Calculated properties

With r²SCAN, we obtain for Cr hopping between interstitial positions in TiSi (titanium monosilicide) (Pnma) (b < c < a) a Q_Bader(Cr), lowest-energy state of -0.41 e, a μ(Cr) in the lowest-energy state of 0.26 μ_B, a defect relaxation volume in the ground state of 16.9 Å^3, a closest Cr-Ti contact in the lowest-energy structure of 2.26 Å and a closest Cr-Si contact in the lowest-energy structure of 2.28 Å.
Calculations on interstitial Cr in VN (P-6m2) with r²SCAN yield a Cr Bader charge of 0.41 e, a local magnetic moment on Cr of 0 μ_B, a trace of the relaxation volume tensor of 17.3 Å^3, a d_min(Cr-N) of 1.65 Å and a d_min(Cr-V) of 2.12 Å.
Calculations on Cr hopping between interstitial positions in NbC (columbium carbide) (Fm-3m) with r²SCAN yield a Q_Bader(Cr), lowest-energy state of 0.81 e, a μ(Cr) in the lowest-energy state of 0.7 μ_B, a defect relaxation volume in the ground state of 17.9 Å^3, a closest Cr-C contact in the lowest-energy structure of 1.92 Å and a closest Cr-Nb contact in the lowest-energy structure of 2.33 Å.
Calculations on vacancy-assisted Cr migration in Ti2AlN (titanium aluminum nitride) (P63/mmc) (substitutional on the Al site, paired with V_Al) with r²SCAN yield a Q_Bader(Cr), lowest-energy state of -0.69 e, a μ(Cr) in the lowest-energy state of 3.25 μ_B, a defect relaxation volume in the ground state of 0.8 Å^3, a closest Cr-Ti contact in the lowest-energy structure of 2.83 Å and a closest Cr-Al contact in the lowest-energy structure of 2.92 Å.